Computed values

double perovskite La2ZnPtO6; r²SCAN; electron mass parallel to the b-axis 1.1 m₀; electron effective mass at 7° from the normal to the ab plane 1.2 m₀; conduction-band effective mass at 7° from the a axis 1.4 m₀
K2BiScSe4 (P2/m, no. 10); r2SCAN+rVV10; electron mass parallel to the b-axis 0.42 m₀; conduction-band effective mass at 2° from [101] 1.5 m₀; conduction-band effective mass at 7° from [10−1] 18 m₀
Cs5PaS5 (C2, no. 5); r2SCAN+rVV10; electron mass parallel to the b-axis 28 m₀
Cs2Br5Cl12 (C2/m, no. 12); r2SCAN+rVV10; electron effective mass m* along a direction tilted 18° from the reciprocal axis a* 3.0 m₀; effective mass mn* for electrons 18° away from the c axis 22 m₀
Pr(OH)2Cl (P21/m, no. 11); r²SCAN; me* along [101] 0.67 m₀; electron mass parallel to the b-axis 1.1 m₀; conduction-band effective mass at 8° from [10−1] 1.4 m₀
Y4N2Te2S (C2/m, no. 12); r²SCAN; electron mass parallel to the b-axis 0.24 m₀; conduction-band effective mass at 8° from the a axis 4.6 m₀; electron effective mass at 8° from the normal to the ab plane 16 m₀
C16H10Br12 (P-1, no. 2); r2SCAN+rVV10; conduction-band effective mass 18° off the ac-plane normal 2.1 m₀; conduction-band effective mass at 12° from the a axis 4.1 m₀; electron effective mass at 11° from the normal to the ab plane 12 m₀
CoMnO4 (C2/c, no. 15); r2SCAN+U; electron effective mass along the a axis 2.1 m₀; electron mass parallel to the b-axis 2.2 m₀